Calculated properties

Within r2SCAN + T-matrix and Boltzmann transport, Pt replacing Si (Pt_Si) in 3C-silicon carbide (q = +2, defect density 1×10²⁰ cm⁻³, without phonon-carrier scattering) (remark: this method missed its lab check on dopants that give free carriers; the defect's scattering is probably a little low) is found to have a mean inverse phonon lifetime at 2 THz from defect-induced force-constant changes alone of 0.067 ns⁻¹, a mean inverse phonon lifetime at 3 THz from defect-induced force-constant changes alone of 0.37 ns⁻¹, a mean inverse phonon lifetime at 4 THz from defect-induced force-constant changes alone of 1.3 ns⁻¹, a mean inverse phonon lifetime at 6 THz from defect-induced force-constant changes alone of 9.8 ns⁻¹, a mean inverse phonon lifetime at 8 THz from defect-induced force-constant changes alone of 110 ns⁻¹ and a mean inverse phonon lifetime at 12 THz from defect-induced force-constant changes alone of 57 ns⁻¹.
Within r2SCAN ΔSCF, Ge on Si's site next to interstitial H in diamond cubic Si (Fd-3m) (charge -1, atom: Si with 1 H at 1.64 Å, 3 Si at 2.34 Å and 1 Ge at 2.58 Å, 1.6 Å from the defect) (remark: such values missed their lab check; one k-point can split like atoms by about 0.3 eV; the frozen core may make Si's shifts 10 to 20% too large) is found to have an initial-state component of the silicon 2p XPS chemical shift, referenced to the defect-free host of -0.46 eV and a ΔE_B(Si 2p) due to final-state effects (vs. the pristine host) of 0.00 eV.
a freestanding (010)-oriented nonpolar Pbcn Hf0.5Zr0.5O2 thin film with a thickness of 5 cation layers (indices based on a 4.9 × 5.7 × 5.2 Å unit cell, layered Hf/Zr ordering, bare surfaces) was studied in HSE06 on r2SCAN+rVV10 geometries (remark: not checked against measurements; the k-mesh can miss a band edge), where its IP (surface with the higher vacuum level) equals 7.97 eV, its ionization potential (IP) at the face with the lower vacuum level equals 7.75 eV, its electron affinity referenced to the higher of the slab's two vacuum levels equals 2.63 eV, its electron affinity of the surface with the lower vacuum level equals 2.40 eV and its calculated VBM–CBM gap (counting any surface states) equals 5.34 eV.
Within r2SCAN, interstitial Cl in Mo3Al (Pm-3n) (remark: not checked against measurements) is found to have a defect formation energy relative to the lowest-energy Cl site at the Mo-rich limit where a native defect becomes spontaneous of 3.57 eV, a defect formation energy relative to the lowest-energy Cl site at the Al-rich limit where a native defect becomes spontaneous of 2.92 eV and a defect formation energy relative to the lowest-energy Cl site, with chemical potentials halfway between their extremes of 2.57 eV.
Within HSE06 ΔSCF on r2SCAN+rVV10 geometries, a surface Ti atom (bonded to 6 O; 1.5 Å below the adsorbate-free surface's top heavy atom) beside reacted MoF6 (split into F5MoO (with O from the slab, on Ti) and F (on Ti)) on OH-terminated anatase TiO2(001) (4.7 terminal OH nm⁻²) (surface coverage 0.78 nm⁻²) (remark: its lab check passed, but had no case like this; the real surface's full reconstruction is left out; its calibration, in a metal, may not carry over; other products may be lower; less sure for a transition metal in a compound) is found to have a BE(Ti 2p3/2) relative to E_vac of the surface prior to adsorption (single-line experimental calibration) of 463.87 eV.
A surface Hf atom (bonded to 6 O, and to O and C of the adsorbate; 0.9 Å below the adsorbate-free surface's top heavy atom) beside intact adsorbed CO2 on bare monoclinic-phase HfO2 (-111) substrate (surface coverage 0.76 nm⁻²) was studied in PBEsol ΔSCF on r2SCAN+rVV10 geometries (remark: its lab check passed, but had no case like this; less sure for a transition metal in a compound), where its E_B(Hf 4f7/2) − E_B(substrate Hf 4f7/2) equals 0.29 eV.
Within ωB97X-D3(BJ), gaseous IrOCl4 (name: tetrachlorooxoiridium) is found to have a ZPE correction of 0.241 eV, a lowest harmonic vibrational frequency of 86 1/cm and a highest harmonic vibrational frequency of 1044 1/cm.
Within detailed balance with unit sticking on optB88-vdW//rev-vdW-DF2, SiClF3 adsorbed on NiSi(111) exposing both Ni and Si atoms (remark: the same calculation in rev-vdW-DF2 missed its lab check on binding energies) is found to have a log10 k_des(200 °C) in s⁻¹ of 12.3, a log10 k_des(300 °C) in s⁻¹ of 12.7 and a log10 k_des(400 °C) in s⁻¹ of 13.1.
Within HSE06, Sb replacing Se (Sb_Se) in orthorhombic germanium selenide (remark: may be too deep; not checked against measurements) is found to have a charge-state transition level (-1/0) referenced to the VBM of 0.29 eV and a charge-state transition level (-1/0) under the CBM of 1.08 eV.
Within scalar-relativistic MP2, the isolated neutral C–Ar diatomic system (lowest electronic state found, head-on collision, vs. center-of-mass energy) (remark: not checked against measurements) is found to have a minimum internuclear distance at a collision energy of 1000 eV of 0.3134 Å and a minimum internuclear distance at a collision energy of 3000 eV of 0.1839 Å.
surface decomposition of SiHN(CH3)2* to SiN(CH3)2* + H* on the Si termination of NbSi2(10-12) was studied in RPBE//rev-vdW-DF2 (remark: the top lies below the separated reactants or products), where its activation energy (E_a) relative to the adsorbed reactant state equals -0.07 eV.
An H atom (neighbours Ga at 1.59 Å (which has 3 O), Ga at 2.02 Å (4 O); nearest O at 2.73 and 2.74 Å) at an O vacancy holding two H (charge +1; as one H on metal and a hydroxyl; the missing O was bonded to 3 Ga; nearest metals Ga at 1.9 Å, Ga at 1.9 Å, Ga at 2.5 Å, Ga at 3.3 Å and Ga at 3.5 Å) in glassy Ga2O3 was studied in r2SCAN (remark: a learned potential made the glass; this form is never the stable one in HSE06), where its l = 0 component of the spin population in the atom's PAW augmentation sphere equals 0.001 electrons.
Within PBEsol, randomly placed N vacancies in Ta2N (P-3m1) (12.1 per 100 lattice sites, or 36% of the N sites) (remark: a cell changed shape, which a film might not allow) is found to have a N(E_F) of 0.43 states/(eV atom).
Within ωB97X-D3(BJ), the saddle point for the gas-phase HfI4 + HCl → HfClI3 + HI protonolysis reaction (singlet pathway) is found to have a length of the breaking Hf–I bond of 2.93 Å, a Hf-I Mayer bond order (breaking bond) of 0.60, a length of the breaking H–Cl bond of 1.59 Å, a H-Cl Mayer bond order (breaking bond) of 0.40, a Hf···Cl separation in the nascent bond of 2.53 Å and a Mayer bond order of the incipient Hf···Cl bond of 0.67.
Si-alloyed polar Pca2₁ Hf0.5Zr0.5O2 with Si on 6.25% of cation sites (epitaxially strained to the (001) plane of the polar phase at -2% biaxial strain, in its own lowest-energy orientation, single Hf15Zr15Si2O64 SQS) was studied in r2SCAN+rVV10, where its effective number of nearest neighbors of Si equals 4.9, its mean bond distance of Si to its bonded neighbours equals 1.773 Å, its effective number of nearest neighbors of Hf equals 6.6, its mean bond distance of Hf to its bonded neighbours equals 2.112 Å, its effective number of nearest neighbors of Zr equals 6.6 and its mean bond distance of Zr to its bonded neighbours equals 2.126 Å.
The reaction C6H4N3* + H2O → benzotriazole + OH* at a full inhibitor layer of benzotriazole (bound by benzotriazole → C6H4N3* + ½ H2; 4.7 per nm²) on bare (111) face of copper (lateral cell area 1.48 nm², under 10 Pa of gas) was studied in transition-state theory on optB88-vdW//r2SCAN+rVV10 (remark: r2SCAN+rVV10 missed its lab check on layers' densities and losses; other bonds change too), where its Arrhenius activation energy of the gaseous product's desorption step, 250 °C equals 1.25 eV and its log10 of the desorption rate constant of the gaseous product in s⁻¹ at 250 °C equals 6.8.
the breaking of the Ge–Cl bond in Ge(OH)3-Cl by aqueous OH⁻ (explicit solvation by 3 further H2O, 1 mol dm⁻³ etchant, by an associative mechanism) was studied in ωB97M-V/SMD//B3LYP-D4 (remark: this method missed its lab check), where its ΔE‡_elec(gas) contribution to ΔG‡ (25 °C) equals 7.4 kJ/mol, its implicit solvation contribution to the free energy barrier at 25 °C equals 18.5 kJ/mol, its zero-point vibrational energy (ZPVE) contribution to the Gibbs energy of activation at 25 °C equals -0.4 kJ/mol, its ΔH‡_thermal (25 °C, excl. ZPE) equals -4.0 kJ/mol and its entropy term (-TΔS) of the free energy barrier at 25 °C equals 13.1 kJ/mol.
the molecular O2 interstitial defect in a-In2O3 (at a void-edge site hosting molecular O2 (S = 1) at q = 0, neither O coordinated to a metal) was studied in HISS (remark: a learned potential made the glass; not checked against measurements, and a related check on crystals missed; one site in one model), where its defect correlation energy U_eff equals 0.58 eV.
P21/c HfO2 co-doped with 6.25% Y on the cation sublattice and 3.12% F on the anion sublattice (fully relaxed, single Hf30Y2O62F2 SQS) was studied in PBEsol, where its ε_r^S (static, mean) equals 17.9, its smallest principal static relative permittivity, strain-clamped equals 14.9, its middle principal static relative permittivity at fixed strain equals 18.6 and its largest principal static dielectric constant at fixed strain equals 20.2.
a substitutional fluorine impurity (F_O) in low-density (5.24 g cm⁻³) amorphous InGaZnO4 (charge +1, as a fluoride ion, with F bonded to Zn at 2.10 Å, Zn at 2.13 Å, In at 2.23 Å) was studied in r2SCAN (remark: a learned potential made the glass), where its maximum harmonic wavenumber ν̃_max of the defect atoms, host held fixed equals 329 1/cm and its net charge on that F (Bader partitioning) equals -0.80 e.
An O atom (bonded to 4 In at 2.14 to 2.34 Å) in amorphous In-Ga-Zn oxide (In:Ga:Zn = 10:1:1) (defect-free, quenched sample 3) was studied in HSE06 on r2SCAN geometries (remark: such values missed their lab check; a learned potential made the glass), where its ¹⁷O C_Q equals 1.91 MHz.
Within B3LYP-D4/C-PCM with no outer waters, [ZrCl(OH)(H2O)6]2+ (solvent: water) (snub disphenoid, spin singlet) is found to have a d(O–H) of the most positively charged hydrogen of 0.972 Å, a zero-point energy of 430.4 kJ/mol and a number of atoms coordinated to Zr of 8.
single-layer GeS with the SnS-type structure (+4% equibiaxial strain, relaxation seeded with a polar structure) was studied in HSE06 on r2SCAN+rVV10 geometries (remark: not checked against measurements), where its calculated VBM–CBM gap equals 2.64 eV.
Within r2SCAN+rVV10, a polar Pca2_1 ZrO2(001) slab between the (0001) faces of two rhenium electrodes shorted together (8-cation-layer monodomain film, sharp interfaces, hcp Re electrodes strained to the film lattice, P referenced to cubic fluorite) (remark: not checked against measurements; the electrode is strained by up to 6.0%) is found to have a polarisation perpendicular to the film for its central atomic structure at E = 0, relative to Fm-3m fluorite of 62.1 μC/cm2, a D (mid-film) of 63.7 μC/cm2 and an out-of-plane strain at the film center relative to bulk with the same in-plane lattice parameters of -0.4 %.
the gas-phase reaction AsH2(NEt2) → AsH3 + EtN=CHMe was studied in transition-state theory on ωB97M-V//PBE0-D3(BJ) (remark: not checked against measurements), where its log10 k∞ (s⁻¹) at 200 °C equals -23.1, its log10 k∞ (s⁻¹) at 300 °C equals -16.8 and its log10 k∞ (s⁻¹) at 400 °C equals -12.3.
Within HSE06//r2SCAN+rVV10, the initially clean α-MoO3(010) surface after adsorption of 5.4 HF molecules per nm² (1.29 nm² slab cell) (remark: a rebuilt layer, which a real surface needn't reach; the slab may be too thin) is found to have a highest occupied state of the slab's upper half relative to the vacuum level of -9.03 eV and a conduction band minimum of the slab's upper half relative to vacuum of -5.74 eV.
Within PBE0-D3(BJ)//ωB97X-D3(BJ), the dipolar dissociation (DD) channel e⁻ + SnCl2(AsH3) → Cl⁻ + [SnCl(AsH3)]⁺ + e⁻ (gas phase) (remark: not checked against measurements) is found to have a thermodynamic energy threshold E_thr at 0 K of 6.85 eV.
SrCuP (P63/mmc) (r2SCAN structure) was studied in r2SCAN + Boltzmann transport with a constant mean free path (remark: not checked against measurements; its Fermi surface is small, so slight doping could change this greatly; it has a gap, or nearly one, in some functional, so may be no metal), where its transverse orbital magnetoresistance Δρ/ρ at Bλ = 100 T nm (averaged over three axes) equals 3.6 %, its transverse orbital magnetoresistance Δρ/ρ at Bλ = 1000 T nm (averaged over three axes) equals 220 %, its orbital magnetoresistance with field parallel to current (average of three axes, B times mean free path = 100 T nm) equals 0.12 % and its orbital magnetoresistance with field parallel to current (average of three axes, B times mean free path = 1000 T nm) equals 1.8 %.
Within RPBE//r2SCAN+rVV10, the reaction SiH2Cl* → SiH2* + Cl* (decomposition of an adsorbed fragment; the group's Cl moves to a surface Ge atom that is three or more bonds from its site, and its Si atom bonds to a surface Ge atom that is two bonds from its site) at the two atoms of one dimer (Ge-SiH2Cl and Ge-Cl) on otherwise clean Si(001)-(2×1) with all first-layer atoms being Ge (in-plane supercell area 2.36 nm²) (remark: not checked against measurements; a state with two lone dangling bonds may have a lower, spin-polarized form) is found to have an energy change of the reaction of 0.68 eV.
Within harmonic transition-state theory on r2SCAN+rVV10//rev-vdW-DF2, surface decomposition of CH3N(CH2)CCH2* to CH2CN(CH2)CH2* + H* on the Si termination of NiSi2(111) (remark: the same calculation in rev-vdW-DF2 missed its lab check on barriers; the barrier may be too low, as DFT didn't follow the whole path) is found to have a log10 of the forward rate coefficient in s⁻¹ at 200 °C of 4.2, a log10 of the forward rate coefficient in s⁻¹ at 300 °C of 5.6, a log10 of the forward rate coefficient in s⁻¹ at 400 °C of 6.6 and a log10 k_b (s⁻¹ per site, unit coverages) at 300 °C of 5.7.
The O interstitial (O_i) in beta-silicon nitride (defect charge +1, C1 point symmetry) was studied in r2SCAN, where its bond length r(O–N) in the defect centre equals 1.319 Å and its net integrated spin magnetization equals 1 μ_B.
subsurface interstitial N under the Si-terminated MnP-type RhSi(011) surface (axes b < a < c, 1.3 N atoms/nm², most stable site up to 2.15 Å deep) was studied in rev-vdW-DF2, where its signed vertical distance of N above the clean slab's top atoms equals -2.64 Å, its d_min(N–Si) equals 1.77 Å, its d_min(N–Rh) equals 1.98 Å and its Bader net atomic charge Q(N) equals -1.95 e.